DFT results

## monoclinic ZrO2 (P2_1/c, No. 14), interstitial Fe
HSE06 results
remark: a lower state may be missing; this method missed its lab check on levels
full width at half maximum of the emission band at 300 K for electron capture at charge +3: 0.81 eV

## rock-salt MgO, Li at the Mg position
HSE06 results
remark: not checked against measurements
full width at half maximum of the emission band at 300 K for electron capture at charge 0: 0.68 eV

## ordered In0.125Al0.875N (Cm, No. 8), Ti at the In position, ordered alloy
HSE06 results
remark: this method missed its lab check on levels
full width at half maximum of the emission band at 300 K for hole capture at charge 0: 0.67 eV

## anatase TiO2, Rh at the Ti position
HSE06 results
full width at half maximum of the emission band at 300 K for hole capture at charge -1: 0.63 eV

## 3C-SiC, Co at the C position
HSE06 results
remark: this method missed its lab check on levels
full width at half maximum of the emission band at 300 K for electron capture at charge +2: 0.41 eV

## rutile SnO2, Al at the Sn position
HSE06 results
remark: a charge may not be stable; not checked against measurements
full width at half maximum of the emission band at 300 K for electron capture at charge 0: 0.68 eV

## c-BN, Co at the B position
HSE06 results
remark: this method missed its lab check on levels
full width at half maximum of the emission band at 300 K for electron capture at charge 0: 0.63 eV

## ordered Ga0.125Al0.875N (Cm, No. 8), La at the Ga position, ordered alloy
DD-RSH-CAM results
full width at half maximum of the emission band at 300 K for electron capture at charge +1: 0.58 eV

## zinc-blende AlSb, Cr at the Al position
HSE06 results
remark: this method missed its lab check on levels
full width at half maximum of the emission band at 300 K for electron capture at charge 0: 0.21 eV

## beta-Si3N4 (P6_3/m, No. 176), Ga at the Si position
HSE06 results
remark: not checked against measurements
full width at half maximum of the emission band at 300 K for electron capture at charge 0: 0.67 eV

## α-AlF3 (R-3c, No. 167), interstitial Cr
HSE06 results
remark: a lower state may be missing; this method missed its lab check on levels
full width at half maximum of the emission band at 300 K for hole capture at charge +1: 0.82 eV

## zinc-blende AlP, B at the P position
HSE06 results
full width at half maximum of the emission band at 300 K for hole capture at charge -2: 0.36 eV

## tungstenite (WS2) (P6_3/mmc, No. 194), Cl at the S position
HSE06 results
remark: this method missed its lab check on levels
full width at half maximum of the emission band at 300 K for hole capture at charge 0: 0.36 eV

## B20 RuSi, interstitial Co
HSE06 results
remark: an unsure finite-size correction; a lower state may be missing; a charge may not be stable; this method missed its lab check on levels
full width at half maximum of the emission band at 300 K for hole capture at charge 0: 0.21 eV

## α-Ga2O3, Mn at the Ga position
HSE06 results
remark: this method missed its lab check on levels
full width at half maximum of the emission band at 300 K for hole capture at charge 0: 0.72 eV

## B3 AlAs, Cr at the Al position
DD-RSH-CAM results
remark: this method missed its lab check on levels
full width at half maximum of the emission band at 300 K for electron capture at charge 0: 0.26 eV